rVV10 run on VTeSe4 [C2/m], sheet, 2-layer finished: mean distance to the closest neighbouring atom = 2.604 Å, distance between the outermost atomic planes = 9.195 Å, average spacing between neighboring layers = 6.040 Å
PBEsol run on rocksalt SnSe, lithium-on-tin substitution, sublattice concentration 1/16 (remark: doubtful) finished: substitution energy = -1.00 eV
HSE06 run on YRh3B2 [P6/mmm], nitrogen-on-boron substitution, sublattice concentration 1/12 finished: N(E) within ~0.4 eV of E_F = 0.287 states/eV per atom
r²SCAN run on rocksalt TiC [Fm-3m], cerium-on-titanium substitution, sublattice concentration 1/16 finished: substitution energy = 4.32 eV
optPBE-vdW run on TiPd4Au3 [I4/mmm], neutral antisite gold on the titanium sublattice, simulation box of 32 atoms finished: N(E) within ~0.4 eV of E_F = 0.498 states/eV per atom
r2SCAN+rVV10 run on Ti3CN2 [Cmcm] finished: volume = 9.6 A^3/atom
r²SCAN run on Mg3RhAg2, (101) film, about 9 Å thick (on the ordered crystal's own axes), with Au for the outermost Ag finished: N(E) within ~0.2 eV of E_F = 0.362 states/eV per atom
TM run on NbAuAl [I4mm], neutral vacant aluminum site, simulation box of 27 atoms finished: N(E) within ~0.4 eV of E_F = 0.473 states/eV per atom